Crystal & System & Theory & Remark & Zinc-67 quadrupolar coupling C_Q [MHz] & Quadrupole asymmetry parameter η \\
\hline
In-Ga-Zn oxide (amorphous, 5:1:6 metal atomic ratio) & Zn atom (bonded to 4 O; 3.59 Å from the defect) at an O vacancy holding one H (charge +1; as H on metal; the missing O was bonded to 2 In and 2 Zn; nearest metals Zn at 1.7 Å, In at 2.0 Å, In at 2.6 Å, Zn at 2.8 Å and Zn at 3.0 Å) & r2SCAN & such values missed their lab check; a learned potential made the glass & 17.1 & 0.82 \\